DFT results

Crystal, System, Theory, Remark, Result
B1 MgO, "Re dopant on a Mg site, charge state +2, S = 3/2, approximately Oh symmetry", DD-PBE0 on HSE06 geometries, -, total spin population on the Mg atoms 0.02 electrons; total spin population on the O atoms 0.69 electrons; total spin population on the Re atoms 2.28 electrons
the reaction MoOCl4* → MoCl4* + O* on Mo(321) precovered with 5.4 Al per nm², 1.11 nm² cell, rev-vdW-DF2, this method missed its lab check on clean surfaces' barriers; the clean surface's value is doubtful, "transition-state destabilisation relative to the clean surface, both energies referenced to the gas (positive = less stable) 1.83 eV"
bare AlN(10-10), "C atom (bonded to H and 2 C; C-C 1.39 to 1.41 Å; one of 2 alike) of adsorbed HfCp(NMe2)3 (with a ligand detached from its metal), coverage 0.59 per nm²", HSE06 ΔSCF on r2SCAN+rVV10 geometries, "not checked against measurements; partly dissociated, with a bond stretched by over 18%; at best metastable, as a reacted form is lower", "C 1s ΔBE relative to C bound to H, 2 C and Hf in gaseous CpHf[N(CH3)2]3 -0.62 eV"
amorphous In-Ga-Zn oxide (In:Ga:Zn = 1:2:1), "Zn atom (bonded to 4 O; to 3 O without the defect; 3.47 Å from the defect) at an O vacancy holding one H (charge +1; as H on metal; the missing O was bonded to 2 Ga and 1 Zn; nearest metals Ga at 1.7 Å, Zn at 2.2 Å, Ga at 2.9 Å, Ga at 3.0 Å and Zn at 3.3 Å)", HSE06 on r2SCAN geometries, such values missed their lab check; a learned potential made the glass; includes a lasting rearrangement of the glass, ⁶⁷Zn C_Q 36.0 MHz